compound & symmetry & theory & remark & ΔHf [eV atom⁻¹] \\
\hline
TiMo2S3Se3 & Cm & HSE06+D3(BJ) & doubtful: it includes the strain energy of another functional's geometry & -0.98 \\